Simulation summary

Pca2_1 ZrO2:(La,Gd) with 6.25% La and 6.25% Gd on the cation sublattice and 3.12% charge-compensating V_O on the O sublattice, no applied stress, one SQS realization with cell contents Zr28La2Gd2O62
functional: r²SCAN+rVV10
remark: not checked against measurements; the polar phase is strongly distorted
a-axis lattice constant: 5.269 Å
b-axis lattice parameter: 5.135 Å
c-axis lattice constant: 5.170 Å